At the r²SCAN+rVV10, Reuss's bound at 300 K level, Li4ZnP2 [R3m] shows a bulk modulus in the Reuss approximation at T = 300 K from the r2SCAN meta-GGA of 49.1 GPa. At the r²SCAN, Reuss's bound at 300 K level, rhombohedral Be2GeO4 [#148] shows a bulk modulus in the Reuss approximation at T = 300 K from the r2SCAN meta-GGA of 168.6 GPa. According to r²SCAN, Reuss's bound at 300 K, B21O24N5 [P312] has a bulk modulus in the Reuss approximation at T = 300 K from the r2SCAN meta-GGA of 16.3 GPa.